CGe₂N₄ [Aea2] by MS0 -> computed bandgap energy 4.07 eV
MgNScY₂ [P4/mmm] by r2SCAN+D3(BJ) -> average volume per atom 21.3 A^3/atom
Cd3HgSe4 [P3m1] by r²SCAN -> average volume per atom 29.0 A^3/atom
LaNbS₄ [I4₁/a] by MACE-MPA-0 (machine-learned potential) (remark: without LO-TO splitting) -> top zone-centre optical mode 376 1/cm
BiGe₂SbSe₆ [R3] by rVV10 -> G_VRH 15.50 GPa, Young's modulus (Voigt–Reuss–Hill average) 39.92 GPa, maximum zone-centre vibrational frequency of the computational cell 293.4 1/cm, ΔH_mix relative to GeBiSe₃ (R3̄) and GeSbSe₃ (R3̄) -0.005 meV atom⁻¹, VRH Poisson's ratio 0.287
O₆PbSr₂Zr [P2₁/c] by r2SCAN50 -> computed bandgap energy 6.95 eV
Pb₅S₄Te [R3̄m], +2% biaxial strain in the (11-20) plane, other dimensions held by GGA-PBEsol (remark: without LO-TO splitting) -> top zone-centre optical mode 217 1/cm
O₄PbSr₃ [Amm2], +4.5% biaxial strain in the (100) plane, other dimensions held by r²SCAN (remark: without LO-TO splitting) -> top zone-centre optical mode 305 1/cm